Simulation summary

Boltzmann equation in the hybrid HSE06 gives Zn2NiSeO6 [R3] (temperature: 300, grain: 20) a mean width of the phonons, as a share of their frequency, at 300 K by the Boltzmann equation in HSE06 of 2.38 % and a share of the lattice thermal conductivity that is tunnelling between modes at 300 K by the Boltzmann equation in HSE06 of 6.86 %. DFT (r2SCAN) gives a (201) slab of tetragonal Pd5InP [P4/mmm] a surface energy of 1.53 J/m². r2SCAN+rVV10 predicts that tetragonal BeZnGe2As4 [I-42m] (temperature: 750) (remark: without scattering by electrons) has a lattice thermal conductivity in its best direction at 750 K by the Boltzmann equation in r2SCAN of 11.29 W/(m K), a mean lattice thermal conductivity with one isotope of each element at 750 K by the Boltzmann equation in r2SCAN of 10.57 W/(m K), a lattice thermal conductivity along a at 750 K by the Boltzmann equation in r2SCAN of 11.29 W/(m K), a lattice thermal conductivity along b at 750 K by the Boltzmann equation in r2SCAN of 11.29 W/(m K) and a lattice thermal conductivity along c at 750 K by the Boltzmann equation in r2SCAN of 8.65 W/(m K). Meep, on r2SCAN with the gap of HSE06 gives tetragonal ZnGaAlS4 [I-4] a wire-grid extinction ratio at 193 nm of 34.6 dB and a wire-grid transmittance at 193 nm of 18 %. hybrid DFT (HSE06) predicts that Ca4Bi2O [I4/mmm] has a net moment of 0.00 μB per atom. DD-r2SCANH gives tetragonal silicon disulfide [P42/nmc] a computed band gap of 3.23 eV. DFT (r2SCAN) gives cubic SrPrIr4 [F-43m] a spread of the superconducting gap over the Fermi surface in r2SCAN of 23 %, a coherence length without defects in r2SCAN of 5 nm, a London penetration depth without defects in r2SCAN of 108 nm, a product of λ and the phonons' mean square energy in r2SCAN of 176 meV², a logarithmic mean energy of the phonons that couple in r2SCAN of 8.0 meV and a depairing current density without defects of 161 MA/cm². Meep, on r2SCAN with the gap of HSE06 predicts that orthorhombic Sc2V3O8 [Cmc21] has a wire-grid extinction ratio at 365 nm of 0.4 dB and a wire-grid transmittance at 365 nm of 95 %.